DFT results

formula; system; functional; remark; result
initially bare wurtzite ZnO(10-10), then modified (O replaced by 2 Cl: 1.5 per nm²); recoil ejection of Zn from the surface, kick along the outward normal to the Zn atom, which has 2 Zn-O and 2 Zn-Cl bonds to the surface and lies 2.85 Å below the highest atom, 1.34 nm² cell at 0 K; PBEsol on r2SCAN geometries; not checked against measurements; neutral Zn removal energy at frozen geometry 6.76 eV
H-terminated Si(100)-(2×1) (one H per dimer atom) after addition of 1.7 HF per nm²; recoil ejection of H from the surface, kick along the outward normal to the H atom, which has 1 H-Si bond to the surface and is outermost, 1.18 nm² cell at 0 K; PBEsol on r2SCAN geometries; the same calculation in r2SCAN missed its lab check on differences between elements' cohesive energies; neutral H removal energy at frozen geometry 3.50 eV
rearranged form of α-cristobalite SiO2(101) with NH2; recoil ejection of Si(NH2) from the surface, kick along the outward normal to the group Si(NH2) as a whole, which has 3 Si-O bonds to the surface and whose Si lies 2.35 Å below the highest atom, 1.63 nm² cell at 0 K; r2SCAN+rVV10 on r2SCAN geometries; not checked against measurements; frozen-geometry removal energy E_rem of neutral Si(NH₂) 16.00 eV
initially bare Cu(111), then modified (added H: 13.7 per nm²); recoil ejection of CuH from the surface, kick along the outward normal to the group CuH as a whole with ligands that it shared with its neighbours, which has 9 Cu-Cu, 2 Cu-H and 2 H-Cu bonds to the surface and whose Cu lies 0.79 Å below the highest atom, 0.66 nm² cell at 0 K; r2SCAN meta-GGA; this method missed its lab check on differences between elements' cohesive energies; frozen-geometry removal energy E_rem of neutral CuH 5.22 eV
Cl/Si₀.₅Ge₀.₅(100)-(2×1) at a coverage of 1 Cl per dimer atom; recoil ejection of GeCl from the surface, kick along the outward normal to the group GeCl as a whole, which has 3 Ge-Si bonds to the surface and whose Ge lies 2.09 Å below the highest atom, 1.22 nm² cell at 0 K; HSE06 on r2SCAN geometries; not checked against measurements; frozen-geometry removal energy E_rem of neutral GeCl 5.47 eV
(101̄0) face of GaN with no adsorbed species; recoil ejection of N from the surface, kick along the outward normal to the N atom, which has 3 N-Ga bonds to the surface and is outermost, 0.99 nm² cell at 0 K; r2SCAN meta-GGA; not checked against measurements; neutral N removal energy at frozen geometry 6.89 eV
monoclinic HfO₂ (1̄11) surface, originally unterminated, in which S replaces O at 3.1 per square nanometre; recoil ejection of HfS from the surface, kick along the outward normal to the group HfS as a whole with ligands that it shared with its neighbours, which has 4 Hf-O, 1 Hf-S and 1 S-Hf bonds to the surface and whose Hf lies 1.48 Å below the highest atom, 1.31 nm² cell at 0 K; HSE06 on r2SCAN geometries; not checked against measurements; frozen-geometry removal energy E_rem of neutral HfS 17.69 eV
Ru(0001), with a quarter layer of O in hcp hollows (2×2); recoil ejection of O from the surface, kick 25° from the outward normal at a random open azimuth to the O atom, which has 3 O-Ru bonds to the surface and is outermost, 1.01 nm² cell at 0 K; r2SCAN meta-GGA; this method missed its lab check on differences between elements' cohesive energies; neutral O removal energy at frozen geometry 5.98 eV
NH₂/NH-terminated a-Si₃N₄, reconstructed, then dosed with HCl at 3.4 nm⁻²; recoil ejection of SiCl(NH2) from the surface, kick along the outward normal to the group SiCl(NH2) as a whole, which has 2 Si-N bonds to the surface and whose Si lies 1.89 Å below the highest atom, 1.16 nm² cell at 0 K; HSE06 on r2SCAN geometries; "not checked against measurements; a learned potential made the glass"; frozen-geometry removal energy E_rem of neutral SiCl(NH₂) 8.03 eV
monolayer of MoS2, then modified (S replaced by 2 O: 2.9 per nm²); recoil ejection of S from the surface, kick along the outward normal to the S atom, which has 4 S-Mo bonds to the surface and lies 2.17 Å below the highest atom, 1.40 nm² cell at 0 K; r2SCAN meta-GGA; not checked against measurements; neutral S removal energy at frozen geometry 5.78 eV
rearranged form of amorphous InGaZnO4 with OH, then modified (added HF: 5.2 per nm²); recoil ejection of F from the surface, kick along the outward normal to the F atom, which has 1 F-Zn bond to the surface and lies 0.69 Å below the highest atom, 1.16 nm² cell at 0 K; RPBE on r2SCAN geometries; "not checked against measurements; a learned potential made the glass"; neutral F removal energy at frozen geometry 5.46 eV
initially adsorbate-free W(110) slab with H added at an areal density of 10.6 nm⁻²; recoil ejection of H from the surface, kick along the outward normal to the H atom, which has 3 H-W bonds to the surface and is outermost, 0.85 nm² cell at 0 K; r2SCAN+rVV10 on r2SCAN geometries; the same calculation in r2SCAN missed its lab check on differences between elements' cohesive energies; neutral H removal energy at frozen geometry 3.28 eV
initially bare Al(110), then modified (added F: 8.9 per nm²); recoil ejection of AlF from the surface, kick along the outward normal to the group AlF as a whole, which has 4 Al-F and 1 Al-Al bonds to the surface and whose Al lies 1.43 Å below the highest atom, 0.90 nm² cell at 0 K; r2SCAN meta-GGA; this method missed its lab check on differences between elements' cohesive energies; frozen-geometry removal energy E_rem of neutral AlF 8.36 eV
fluorinated α-Al2O3(0001), with 15.3 bridging F per nm², then modified (O replaced by 2 F: 0.7 per nm²); recoil ejection of O from the surface, kick along the outward normal to the O atom, which has 3 O-Al bonds to the surface and lies 4.54 Å below the highest atom, 1.37 nm² cell at 0 K; PBEsol on r2SCAN geometries; not checked against measurements; neutral O removal energy at frozen geometry 10.26 eV
initially bare monoclinic ZrO2(-111), then modified (O replaced by 2 Cl: 5.3 per nm²); recoil ejection of ZrCl3 from the surface, kick along the outward normal to the group ZrCl3 as a whole, which has 3 Zr-Cl bonds to the surface and whose Zr lies 1.59 Å below the highest atom, 1.33 nm² cell at 0 K; HSE06 on r2SCAN geometries; not checked against measurements; frozen-geometry removal energy E_rem of neutral ZrCl₃ 6.03 eV
bare p(2×2) buckled-dimer (100) surface of germanium modified by adding 12.5 fluorine atoms per square nanometer; recoil ejection of F from the surface, kick along the outward normal to the F atom, which has 1 F-Ge bond to the surface and is outermost, 1.28 nm² cell at 0 K; RPBE on r2SCAN geometries; the same calculation in r2SCAN missed its lab check on differences between elements' cohesive energies; neutral F removal energy at frozen geometry 4.62 eV
initially bare Mo(110), then modified (added H: 28.6 per nm²); recoil ejection of H from the surface, kick along the outward normal to the H atom, which has 1 H-Mo bond to the surface and is outermost, 0.84 nm² cell at 0 K; RPBE on r2SCAN geometries; the same calculation in r2SCAN missed its lab check on differences between elements' cohesive energies; neutral H removal energy at frozen geometry 2.57 eV
AlN(101̄0) slab whose top Al atoms each carry one NH₂ and whose top N atoms each carry one H; recoil ejection of NH2 from the surface, kick along the outward normal to the group NH2 as a whole, which has 1 N-Al bond to the surface and whose N lies 0.77 Å below the highest atom, 0.93 nm² cell at 0 K; r2SCAN meta-GGA; not checked against measurements; frozen-geometry removal energy E_rem of neutral NH₂ 4.67 eV
initially bare diamond(100), with symmetric dimers (2×1), then modified (added F: 4.0 per nm²); recoil ejection of F from the surface, kick along the outward normal to the F atom, which has 1 F-C bond to the surface and is outermost, 1.01 nm² cell at 0 K; r2SCAN+rVV10 on r2SCAN geometries; the same calculation in r2SCAN missed its lab check on differences between elements' cohesive energies; neutral F removal energy at frozen geometry 5.12 eV
TiN(111), with a full layer of F in the places of the next N; recoil ejection of N from the surface, kick along the outward normal to the N atom, which has 6 N-Ti bonds to the surface and lies 2.45 Å below the highest atom, 0.93 nm² cell at 0 K; RPBE on r2SCAN geometries; not checked against measurements; neutral N removal energy at frozen geometry 7.76 eV
initially bare cubic TaN(100), then modified (added O: 1.3 per nm²); recoil ejection of O from the surface, kick along the outward normal to the O atom, which has 1 O-Ta bond to the surface and is outermost, 0.77 nm² cell at 0 K; r2SCAN meta-GGA; not checked against measurements; neutral O removal energy at frozen geometry 8.80 eV
bare NbN(100); recoil ejection of Nb from the surface, kick along the outward normal to the Nb atom, which has 5 Nb-N bonds to the surface and lies 0.35 Å below the highest atom, 0.78 nm² cell at 0 K; r2SCAN meta-GGA; not checked against measurements; neutral Nb removal energy at frozen geometry 8.85 eV
fluorinated rutile GeO2(110), with 5.6 terminal F and 5.6 bridging F per nm²; recoil ejection of Ge from the surface, kick along the outward normal to the Ge atom, which has 4 Ge-O and 2 Ge-F bonds to the surface and lies 1.96 Å below the highest atom, 1.07 nm² cell at 0 K; PBEsol on r2SCAN geometries; not checked against measurements; neutral Ge removal energy at frozen geometry 16.04 eV